Calculated properties

With HSE, we obtain for Sr2ZnWO6 (strontium zinc tungsten oxide) [I4/m, tetragonal] a theoretical smallest direct gap of 4.73 eV.
Calculations on Br3ClCuLi3 [P3m1, trigonal] with HSE yield a theoretical smallest direct gap of 3.44 eV.
Calculations on Na3YF6 [P21] with HSE yield a theoretical smallest direct gap of 8.47 eV.
Calculations on Pb3(BO3)2 [R-3c] with HSE yield a theoretical smallest direct gap of 4.12 eV and a theoretical E_gap with SO coupling of 3.66 eV.
With r²SCAN, we obtain for BaFLiTe [P4/nmm, tetragonal] a theoretical smallest direct gap of 3.08 eV.
With r2SCANh, we obtain for BaTaNbO6 (barium tantalum niobium oxide) [Pc, monoclinic] a theoretical smallest direct gap of 4.65 eV and a ρ of 6.79 g/cc.
Calculations on KB2F7 [P1] with HSE yield a theoretical smallest direct gap of 10.82 eV.
With HSE, we obtain for NaTlBa2Te4 [I-42m] a theoretical smallest direct gap of 1.61 eV.
With HSE, we obtain for GeH3K [Cm, monoclinic] a theoretical smallest direct gap of 3.64 eV.
With HSE, we obtain for AuAlS2 (gold aluminum sulfide) [I-42d, tetragonal] a theoretical smallest direct gap of 1.91 eV.
Calculations on IInTe [Pmmn, orthorhombic] with HSE yield a theoretical smallest direct gap of 0.90 eV.
With HSE, we obtain for TlPb2InS4 [Cmmm] a theoretical smallest direct gap of 1.17 eV.
Calculations on KCuZnTe2 [I-4m2] with HSE yield a theoretical smallest direct gap of 2.04 eV.
With HSE, we obtain for orthorhombic BeN2Si [Pna21, orthorhombic] a theoretical smallest direct gap of 6.67 eV.
Calculations on AgInSe4Si [I-4, tetragonal] with HSE yield a theoretical smallest direct gap of 2.46 eV.
With HSE, we obtain for TlBaLaF6 (thallium barium lanthanum fluoride) [P-6, hexagonal] a theoretical smallest direct gap of 5.11 eV.